First-principles data

DFT-r2SCAN predicts that Be2Si2PAs3 (C2) has a strong-absorption edge at α = 10 × 10⁴ cm⁻¹ of 3.108 eV, a reflectivity R(λ = 589 nm) of 30.49 %, a refractive index at a wavelength of 589 nm of 3.466, a k at 589 nm of 0.004, a refractive index at a wavelength of 193 nm of 1.799 and a k at 193 nm of 2.909. M06-2X gives Pt1 S6 Zr2 (P-31m, #162) (ε_biax = -1% in the (0001) plane) a strong-absorption edge at α = 10 × 10⁴ cm⁻¹ of 4.641 eV, a reflectivity R(λ = 589 nm) of 20.45 %, a refractive index at a wavelength of 589 nm of 2.651, a k at 589 nm of 0.000, a refractive index at a wavelength of 193 nm of 2.511 and a k at 193 nm of 1.797. DFT-PBEsol predicts that chalcopyrite MgSiAs2 (I-42d) (+1.5% shear strain between [100] and [001]) has a strong-absorption edge at α = 10 × 10⁴ cm⁻¹ of 2.150 eV, a reflectivity R(λ = 589 nm) of 40.56 %, a refractive index at a wavelength of 589 nm of 4.479, a k at 589 nm of 0.348, a refractive index at a wavelength of 193 nm of 1.265 and a k at 193 nm of 2.529. HLE17 gives B4BiAsSb2 (Amm2) (+1.6% biaxial strain in the (001) plane) a strong-absorption edge at α = 10 × 10⁴ cm⁻¹ of 2.373 eV, a reflectivity R(λ = 589 nm) of 36.45 %, a refractive index at a wavelength of 589 nm of 4.037, a k at 589 nm of 0.200, a refractive index at a wavelength of 193 nm of 1.666 and a k at 193 nm of 3.077. DFT-HSE06 gives potassium niobium oxide (Pm-3m, #221) (+3% [001] uniaxial strain, lateral dimensions fixed) a strong-absorption edge at α = 10 × 10⁴ cm⁻¹ of 3.602 eV, a reflectivity R(λ = 589 nm) of 15.42 %, a refractive index at a wavelength of 589 nm of 2.293, a k at 589 nm of 0.000 and a refractive index at a wavelength of 193 nm of 2.063. Experiment gives unstrained KNbO3 (Amm2) a refractive index of 2.3. DFT-PBEsol predicts that Al3 In1 N6 Sc2 (P1, #1) (keeping the Ga2Al3InN6 lattice) has a strong-absorption edge at α = 10 × 10⁴ cm⁻¹ of 3.659 eV, a reflectivity R(λ = 589 nm) of 20.18 %, a refractive index at a wavelength of 589 nm of 2.631, a k at 589 nm of 0.000, a refractive index at a wavelength of 193 nm of 2.015 and a k at 193 nm of 1.879. HSE06+D3 gives Al1 As1 S1 Si1 (P3m1, #156) a strong-absorption edge at α = 10 × 10⁴ cm⁻¹ of 3.264 eV, a reflectivity R(λ = 589 nm) of 22.67 %, a refractive index at a wavelength of 589 nm of 2.818, a k at 589 nm of 0.000, a refractive index at a wavelength of 193 nm of 2.301 and a k at 193 nm of 1.978. TPSS predicts that MgTe (Fm-3m) (+1% uniaxial strain along [001]) has a strong-absorption edge at α = 10 × 10⁴ cm⁻¹ of 2.608 eV, a reflectivity R(λ = 589 nm) of 30.32 %, a refractive index at a wavelength of 589 nm of 3.451, a k at 589 nm of 0.000, a refractive index at a wavelength of 193 nm of 1.334 and a k at 193 nm of 2.678. DFT-HSE06 predicts that ordered Ca2AlGeAs0.5P0.5 (Pm, #6) (keeping the Sr4Al2Ge2AsP lattice) has a strong-absorption edge at α = 10 × 10⁴ cm⁻¹ of 1.208 eV, a reflectivity R(λ = 589 nm) of 36.69 %, a refractive index at a wavelength of 589 nm of 3.742, a refractive index at a wavelength of 193 nm of 1.145 and a k at 193 nm of 1.898. DFT-HSE06 gives Mg2Zn2SSe3 (P-421m) a strong-absorption edge at α = 10 × 10⁴ cm⁻¹ of 4.337 eV, a reflectivity R(λ = 589 nm) of 15.27 %, a refractive index at a wavelength of 589 nm of 2.283, a k at 589 nm of 0.000, a refractive index at a wavelength of 193 nm of 2.987 and a k at 193 nm of 1.524. TASK predicts that B1 Cu1 S1 Se1 (Cc, #9) has a strong-absorption edge at α = 10 × 10⁴ cm⁻¹ of 3.248 eV, a reflectivity R(λ = 589 nm) of 24.20 %, a refractive index at a wavelength of 589 nm of 2.936, a k at 589 nm of 0.001, a refractive index at a wavelength of 193 nm of 2.517 and a k at 193 nm of 1.060. DSH predicts that Bi2 O6 Te1 (Aea2, #41) has a strong-absorption edge at α = 10 × 10⁴ cm⁻¹ of 4.572 eV, a reflectivity R(λ = 589 nm) of 14.23 %, a refractive index at a wavelength of 589 nm of 2.212, a k at 589 nm of 0.000, a refractive index at a wavelength of 193 nm of 2.954 and a k at 193 nm of 0.567. DFT-r2SCAN predicts that Ag1 Al1 Ge1 S4 (I-4, #82) has a strong-absorption edge at α = 10 × 10⁴ cm⁻¹ of 3.170 eV, a reflectivity R(λ = 589 nm) of 19.22 %, a refractive index at a wavelength of 589 nm of 2.562, a k at 589 nm of 0.000, a refractive index at a wavelength of 193 nm of 2.311 and a k at 193 nm of 1.458. DFT-HSE06 gives Ba2 O8 Sr4 Ti1 (I4/mmm, #139) a strong-absorption edge at α = 10 × 10⁴ cm⁻¹ of 4.662 eV, a reflectivity R(λ = 589 nm) of 10.10 %, a refractive index at a wavelength of 589 nm of 1.932, a k at 589 nm of 0.000, a refractive index at a wavelength of 193 nm of 1.940 and a k at 193 nm of 0.385. DD-r2SCANH predicts that Al1 B2 Lu1 O6 (R-3, #148) (ε_biax = +2.4% in the (0001) plane) has a strong-absorption edge at α = 10 × 10⁴ cm⁻¹ of 9.607 eV, a reflectivity R(λ = 589 nm) of 6.326 %, a refractive index at a wavelength of 589 nm of 1.672, a k at 589 nm of 0.000, a refractive index at a wavelength of 193 nm of 1.788 and a k at 193 nm of 0.000. GW (G₀W₀@r2SCAN) predicts that MgZnGa2Al2O8 (Imm2) (-1.5% biaxial strain in the (001) plane) has a strong-absorption edge at α = 10 × 10⁴ cm⁻¹ of 6.981 eV, a reflectivity R(λ = 589 nm) of 6.947 %, a refractive index at a wavelength of 589 nm of 1.716, a k at 589 nm of 0.000, a refractive index at a wavelength of 193 nm of 1.990 and a k at 193 nm of 0.068. evGW@r2SCAN predicts that cyclohexasulfur (sulphur) (ε_biax = -2.25% in the (11-20) plane) has a strong-absorption edge at α = 10 × 10⁴ cm⁻¹ of 5.306 eV, a reflectivity R(λ = 589 nm) of 15.08 %, a refractive index at a wavelength of 589 nm of 2.270, a k at 589 nm of 0.000, a refractive index at a wavelength of 193 nm of 2.820 and a k at 193 nm of 1.419. In the lab, unstrained S (Fddd) shows a refractive index of 2.038 (native sulphur). DFT-r2SCAN gives Hf2SiGeO8 (I-4m2) a strong-absorption edge at α = 10 × 10⁴ cm⁻¹ of 6.289 eV, a reflectivity R(λ = 589 nm) of 10.60 %, a refractive index at a wavelength of 589 nm of 1.965, a k at 589 nm of 0.000, a refractive index at a wavelength of 193 nm of 2.853 and a k at 193 nm of 0.326. rev-vdW-DF2 predicts that Hf2 Pt1 S6 (R-3, #148) (at p = 2 GPa) has a strong-absorption edge at α = 10 × 10⁴ cm⁻¹ of 1.448 eV, a reflectivity R(λ = 589 nm) of 38.10 %, a refractive index at a wavelength of 193 nm of 2.150 and a k at 193 nm of 1.701. DD-r2SCANH predicts that Al1 Cl1 S1 (R3m, #160) (+0.8% uniaxial deformation along [11-20]) has a strong-absorption edge at α = 10 × 10⁴ cm⁻¹ of 7.470 eV, a reflectivity R(λ = 589 nm) of 9.018 %, a refractive index at a wavelength of 589 nm of 1.858, a k at 589 nm of 0.000, a refractive index at a wavelength of 193 nm of 2.267 and a k at 193 nm of 0.004. mBJ gives In2 O6 Sn1 Zn1 (R3, #146) a strong-absorption edge at α = 10 × 10⁴ cm⁻¹ of 4.610 eV, a reflectivity R(λ = 589 nm) of 8.788 %, a refractive index at a wavelength of 589 nm of 1.843, a k at 589 nm of 0.000, a refractive index at a wavelength of 193 nm of 2.018 and a k at 193 nm of 0.405. DFT-HSE06 gives Ca3WO6 (P21/c) (+2.4% uniaxial strain along [100]) a strong-absorption edge at α = 10 × 10⁴ cm⁻¹ of 5.006 eV, a reflectivity R(λ = 589 nm) of 11.97 %, a refractive index at a wavelength of 589 nm of 2.058, a k at 589 nm of 0.000, a refractive index at a wavelength of 193 nm of 1.771 and a k at 193 nm of 1.541. GW (G₀W₀@r2SCAN) predicts that ordered Sr0.5Ca0.5Se2 (P4/nbm, #125) has a strong-absorption edge at α = 10 × 10⁴ cm⁻¹ of 3.572 eV, a reflectivity R(λ = 589 nm) of 19.07 %, a refractive index at a wavelength of 589 nm of 2.550, a k at 589 nm of 0.000, a refractive index at a wavelength of 193 nm of 2.361 and a k at 193 nm of 1.425. DFT-PBEsol predicts that Li7 O6 Ta1 (R3, #146) (under +2.25% shear between [0001] and [11-20]) has a strong-absorption edge at α = 10 × 10⁴ cm⁻¹ of 4.726 eV, a reflectivity R(λ = 589 nm) of 11.27 %, a refractive index at a wavelength of 589 nm of 2.011, a k at 589 nm of 0.000, a refractive index at a wavelength of 193 nm of 1.615 and a k at 193 nm of 0.887.